Calculated properties

According to ωB97M-V without VV10//ωB97X-D3(BJ), gaseous TiCp(OH)2 (name: (cyclopentadienyl)dihydroxotitanium) has a μ_tot of 1.96 D.

At the PBE0-D3(BJ) level, gaseous AlMe2(NEt2) shows a molecular dipole of 0.31 D, a highest occupied molecular orbital eigenvalue, ε_HOMO of -6.12 eV, a computed energy difference between the LUMO and the HOMO of 5.76 eV, a zero-point vibrational energy (ZPVE) of 551.7 kJ mol⁻¹, a molar entropy under standard conditions of pressure, 298 K of 464 J/(mol K) and a strongest IR band position (harmonic) of 3121 cm-1.